When the reaction IrCp(CO)2* → Ir(cyclo[CCHCHCHCH])(CO)2* + H* on Ir(211) precovered with 7.7 CO per nm² (1.82 nm² cell) is calculated with harmonic transition-state theory on RPBE//rev-vdW-DF2 (remark: may be too fast, as any rise to the separated fragments isn't counted), the log10 of the reaction probability per collision from the gas (300 °C, if the layer doesn't block it) is -19.5.
When CH₃OH(ads) → CH₃O(ads) + H(ads) on acetylacetonate-covered Ru(0001) (2.5 ligands/nm²) (1.59 nm² cell, acac: acetylacetonate) is calculated with harmonic transition-state theory on rev-vdW-DF2 (remark: this method missed its lab check on clean surfaces' barriers; any barrier to entering the layer is left out), the log10 of the reaction probability per collision from the gas (300 °C, if the layer doesn't block it) is -0.3.